Calculated properties

Compound & Symmetry & Case & Method & Result & lab value \\
\hline
As4HNa4Rh2 & P4/mnc & - & r²SCAN+rVV10 & density 5.35 g/cm³; energy above competing phases 65 meV/atom; cohesive energy 3.28 eV/atom; states at Fermi level 0.27 per eV per atom & - \\
nickel platinum germanide NiPtGe3 & P-3m1 & (0001) surface & DFT-r2SCAN & adsorption energy of whole H2S in r2SCAN -0.19 eV & - \\
calcium zirconium oxide Ca2ZrO3 & P63/mmc & (10-10) surface & DFT-r2SCAN & work function 2.88 eV & - \\
barium titanium oxide Ba2TiO4 & Pnma & - & r²SCANh & calculated least direct gap 3.50 eV; calculated band gap with spin-orbit coupling 3.29 eV; density 6.01 g/cm³; energy above competing phases 14 meV/atom & Ba2TiO4 (P21/c): density = 5.3 g/cm³ (pycnometric) \\
Al4As11In8Sb & Pm & - & DD-RSH-CAM with spin-orbit coupling & calculated band gap 1.15 eV & - \\
calcium nickel boride Ca2Ni9B & P6/mmm & - & DFT-r2SCAN & lowest plasma frequency of any direction 2.40 eV; highest plasma frequency of any direction 3.09 eV; plasma frequency along a 3.09 eV; plasma frequency along b 3.09 eV; plasma frequency along c 2.40 eV; root-mean-square Fermi velocity 2.52 10⁵ m/s & - \\
KLa2AgTe4 & P21/c & - & r²SCAN+rVV10 & magnetic moment 0.00 μB/atom & - \\
VNiB3 & Pmma & - & DFT-r2SCAN & density 6.03 g/cm³; energy above competing phases -1 meV/atom; cohesive energy 6.15 eV/atom; states at Fermi level 0.36 per eV per atom & - \\
AlSi12C12NH & P-3m1 & - & r²SCAN+rVV10 & energy above competing phases 25 meV/atom & - \\
CsTi10Ge10Sb10 & I4/mmm & - & r²SCAN+rVV10 & formation energy -0.48 eV/atom & - \\
Ta3W2Sn2 intermetallic & I4/mmm & - & DFT-r2SCAN & formation energy 0.07 eV/atom & - \\
SrTh3Al8 & P6/mmm & - & DFT-r2SCAN & bulk modulus 77 GPa & - \\